Crystal & Space group & System & Theory & Eg (r2SCAN+U, 4f electrons included) [eV] \\
\hline
IrNiEu & Cmcm & - & r²SCAN+U, with Eu²⁺ and U = 5 eV & 0.00 \\
double perovskite YbSr2SbO6 & - & U: 5, valence: 3 & r²SCAN+U, with Yb³⁺ and U = 5 eV & 3.42 \\
LiEuAlF6 & F-43m & - & r²SCAN+U, with Eu²⁺ and U = 5 eV & 4.63 \\
EuB2O3F2 & P31m & - & r²SCAN+U, with Eu²⁺ and U = 5 eV & 5.01 \\